Simulation summary

Within DFT-r2SCAN, an O atom (neighbours Zn at 2.01 Å (which has 5 O), In at 2.08 Å (5 O), In at 2.16 Å (5 O), Ga at 2.16 Å (4 O); 2.57 Å from the defect) at an O vacancy holding one H (charge +1; as H on metal; the missing O was bonded to 1 In, 2 Ga and 1 Zn; nearest metals Ga at 1.9 Å, Zn at 2.1 Å, In at 2.3 Å, Ga at 2.5 Å and Ga at 2.9 Å) in amorphous InGaZnO4 (remark: not checked against measurements; a learned potential made the glass; without the cell's charged background, about 0.2 eV higher per unit of positive charge; with the core hole its sign may differ) is found to have an O 1s binding energy shift without final-state effects, relative to the O average in the defect-free film of 0.04 eV and an initial-state O 1s core-level shift (CLS) from the same atom's binding energy in the pristine structure of 0.67 eV.